r²SCAN+rVV10 run on Ga4Na3KTe8 in Cc, monoclinic finished: crystal density = 4.59 g/cm³, decomposition energy (negative if stable) = 14 meV per atom, cohesive energy of the solid = 3.00 eV per atom
r²SCAN run on corundum-type Rh2O3 finished: crystal density = 7.97 g/cm³, cohesive energy of the solid = 4.77 eV per atom [measured: density = 8.2 g/cm³ (rhombohedral)]
r²SCAN run on Ru8Os8Si16H in I4mm, no spin finished: crystal density = 11.39 g/cm³, cohesive energy of the solid = 6.25 eV per atom, D(EF) = 0.137 per eV per atom
r²SCAN+U run on AlNiBO4 in Pnma, orthorhombic finished: crystal density = 4.43 g/cm³, decomposition energy (negative if stable) = -3 meV per atom